DFT results

LDA run on FePtNi2 (space group Pmmm, No. 47) finished: DOS within ~0.2 eV of EF = 1.109 states/eV per atom, average Fermi velocity = 2.605 10⁵ m/s, spin polarization P close to the Fermi level = -51.93 %, maximum atom-resolved spin moment = 2.822 μ_B
PBE run on Zr4AuP (1 0 1) (space group P4/mcc, No. 124), d_slab = 8.3 Å finished: DOS within ~0.2 eV of EF = 1.039 states/eV per atom
PBEsol run on C11b Cr2Al (space group I4/mmm) finished: DOS within ~0.2 eV of EF = 0.860 states/eV per atom, average Fermi velocity = 2.720 10⁵ m/s
PBE run on TaNbN2 (11-20) (space group P-6m2, No. 187), d_slab = 7.4 Å finished: DOS within ~0.2 eV of EF = 0.465 states/eV per atom
PBEsol run on CaAu2Cd (space group Fm-3m), (110) surface, 9.7 Å film (remark: doubtful) finished: DOS within ~0.2 eV of EF = 0.489 states/eV per atom
LDA (VWN) run on FeCoMn2 (space group F-43m), (110) surface, 4.0 Å film (remark: doubtful) finished: DOS within ~0.2 eV of EF = 1.017 states/eV per atom, spin polarization P close to the Fermi level = -8.03 %
rev-vdW-DF2 run on CdI2-type FeBr2 (space group P-3m1, No. 164) finished: DOS within ~0.2 eV of EF = 0.942 states/eV per atom, average Fermi velocity = 1.229 10⁵ m/s, spin polarization P close to the Fermi level = -100 %, maximum atom-resolved spin moment = 3.451 μ_B [lab value: ordered moment 4.4 μB (CdI2 type, for Fe, extrapolated to 0 K)]
PBEsol run on Zr2AlN MAX phase finished: DOS within ~0.2 eV of EF = 0.374 states/eV per atom
PBEsol run on L11 PtCu (space group R-3m) (remark: doubtful) finished: DOS within ~0.2 eV of EF = 0.448 states/eV per atom
PBEsol run on rocksalt ScSb (0 0 1), d_slab = 5.9 Å (remark: doubtful) finished: DOS within ~0.2 eV of EF = 0.141 states/eV per atom
LDA run on EuGe2-type CaSi2 (space group P-3m1), (11-20) surface, 5.8 Å film finished: DOS within ~0.2 eV of EF = 0.488 states/eV per atom
PBE run on PtPdSi2 (space group P21/m), (001) surface, 6.1 Å film finished: DOS within ~0.2 eV of EF = 0.623 states/eV per atom
LDA run on SnCu, (10-10) film, about 11 Å thick, with Pd for the outermost Sn (remark: doubtful) finished: DOS within ~0.2 eV of EF = 0.380 states/eV per atom
PBE run on bcc Nb finished: DOS within ~0.2 eV of EF = 1.542 states/eV per atom, average Fermi velocity = 5.521 10⁵ m/s
PBE run on EuCo2Si2 (space group I4/mmm, No. 139) (remark: doubtful) finished: DOS within ~0.2 eV of EF = 1.042 states/eV per atom, spin polarization P close to the Fermi level = 50.92 %
vdW-DF-cx run on Ni2AuSn (0 0 1) (space group Cmcm, No. 63), d_slab = 8.6 Å finished: DOS within ~0.2 eV of EF = 0.699 states/eV per atom